K₂LiSbI₆ (#225) was studied in GGA-PBEsol, where its harmonic average of the effective mass of holes over crystal directions equals 0.729 mₑ. Within PET-OMat-S (machine-learned potential), Co₃Au₃Sn₂ (#25) is found to have a volume per atom of 16.6 A^3/atom.